Calculated properties

ScFe2Al10 in Cmcm; r²SCAN; nearest neighbours (Fe–Al) 2.46 Å; nearest neighbours (Al–Al) 2.53 Å; nearest neighbours (Sc–Al) 3.00 Å